DFT results

RPBE predicts that AuAl2 (space group Fm-3m) (fluorite structure, (001)[110] shear, other stress components relaxed) (remark: the same calculation in r2SCAN missed its lab check; in r2SCAN an instability sets in before the peak) has an ideal shear strength (ISS) taken as the first peak in true stress of 8.88 GPa.
DFT-PBEsol predicts that ZnO (space group P63mc) (wurtzite phase, sheared on the (0001) plane in the [1-100] direction under 8 GPa constant confining pressure, remaining stresses relaxed, stress and strain measured from the hydrostatically compressed state) (remark: not checked against measurements) has an ideal shear strength (ISS) taken as the first peak in true stress of 5.91 GPa and an engineering shear strain γ at the ideal shear strength of 31.5 %.
HSE06 on r²SCAN geometries predicts that an ordered alloy with germanium at a site fraction x = 1/8 on the gallium sublattice of GaAs (space group F-43m) (cell formula Ga7GeAs8, SG F-43m, charge 0, shear plane (111), shear direction [11-2], other σij = 0) (remark: not checked against measurements; a rough estimate, from a coarse k-mesh; another distortion may set in much earlier; earlier instabilities weren't tested) has an ideal shear strength (estimated at the r2SCAN peak strain) of 6.04 GPa.
DFT-PBEsol predicts that ZrSi2 (space group Cmcm) (C49 structure, axes c < a < b, in shear on (100) along [001], other stresses relaxed) (remark: the same calculation in r2SCAN missed its lab check; in r2SCAN an instability sets in before the peak) has an ideal shear strength (ISS) taken as the first peak in true stress of 19.5 GPa.
DFT-r2SCAN predicts that ZrN (space group Fm-3m) ((110)[1-10] shear at a constant hydrostatic pressure of 4 GPa, other stress components relaxed, stress and strain relative to the hydrostatic state) (remark: not checked against measurements; in r2SCAN an instability sets in before the peak) has an ideal shear strength (ISS) taken as the first peak in true stress of 29.0 GPa and an engineering shear strain γ at the ideal shear strength of 21 %.
RPBE gives NiSi2 (space group Fm-3m) (fluorite structure, (001)[110] shear, other stress components relaxed) (remark: the same calculation in r2SCAN missed its lab check; in r2SCAN an instability sets in before the peak; the crystal gives way abruptly) an ideal shear strength (ISS) taken as the first peak in true stress of 16.3 GPa.
DFT-r2SCAN gives GaP (space group F-43m) (sheared along [11-2] on (111), cell otherwise free to relax) (remark: this method missed its lab check; another distortion may set in much earlier) an ideal shear strength (ISS) taken as the first peak in true stress of 8.34 GPa and a τ_ideal/G of 0.175.
DFT-r2SCAN gives IrSi (space group Pnma) (MnP-type, b < a < c, (100)[010] shear, all other stress components relaxed) (remark: this method missed its lab check) an ideal shear strength (ISS) taken as the first peak in true stress of 8.49 GPa and a τ_ideal/G of 0.082.
RPBE gives Cu3Sn (space group Pmmn) (D0a structure, axes b < c < a, in shear on (001) along [010], other stresses relaxed) (remark: the same calculation in r2SCAN missed its lab check) an ideal shear strength (ISS) taken as the first peak in true stress of 4.22 GPa.
DFT-PBEsol gives RhAl (space group Pm-3m) (sheared along [001] on (110), cell otherwise free to relax) (remark: the same calculation in r2SCAN missed its lab check; in r2SCAN an instability sets in before the peak) an ideal shear strength (ISS) taken as the first peak in true stress of 17.1 GPa.
DFT-PBEsol gives Os (space group P63/mmc) (in shear on (0001) along [2-1-10], other stresses relaxed) (remark: the same calculation in r2SCAN missed its lab check; in r2SCAN an instability sets in before the peak) an ideal shear strength (ISS) taken as the first peak in true stress of 27.6 GPa.